Simulation summary

vacant O site with nitrogen introduced, located close to where amorphous Al2O3 meets the (001) face of bixbyite In2O3, 4.7 Å away from interface 1, within the bixbyite In2O3
functional: HISS
remark: one site in one model; not checked against measurements
binding energy (positive if bound) relative to a free N atom (charge +2 before and after): 1.58 eV
binding energy (positive if bound) relative to a free N atom (charge +1 before and after): 2.56 eV
binding energy (positive if bound) relative to a free N atom (charge 0 before and after): 4.07 eV
binding energy (positive if bound) relative to a free N atom (Fermi level at the VBM of bixbyite In2O3): 3.41 eV
binding energy (positive if bound) relative to a free N atom (Fermi level at mid-gap of bixbyite In2O3): 1.64 eV
binding energy (positive if bound) relative to a free N atom (Fermi level at the CBM of bixbyite In2O3): 5.12 eV